Computed values

Formula	Space group	Theory	Remark	Result
Ti4N3	#139	SevenNet-0 (machine-learned potential)	-	elastic constant C44 109.5 GPa; Poisson's ratio (Hill average) 0.272; longitudinal speed of sound in a polycrystal 9.299 km/s; transverse speed of sound in a polycrystal 5.208 km/s; elastic Debye temperature 778.7 K
UNi2P2	#129	GGA-PBEsol	-	elastic constant C44 52.11 GPa; largest spin moment on one atom 1.679 μB; Poisson's ratio (Hill average) 0.370; longitudinal speed of sound in a polycrystal 5.072 km/s; transverse speed of sound in a polycrystal 2.307 km/s; elastic Debye temperature 322.7 K
MnRu2Co	I4/mmm	SevenNet-l3i5 (machine-learned potential)	not the ground state	elastic constant C44 137.8 GPa; Poisson's ratio (Hill average) 0.325; longitudinal speed of sound in a polycrystal 5.758 km/s; transverse speed of sound in a polycrystal 2.933 km/s; elastic Debye temperature 421.2 K
Zn2PbSe4	I-42m	SevenNet-0 (machine-learned potential)	-	elastic constant C44 12.82 GPa; Poisson's ratio (Hill average) 0.363; longitudinal speed of sound in a polycrystal 2.882 km/s; transverse speed of sound in a polycrystal 1.336 km/s; elastic Debye temperature 149.2 K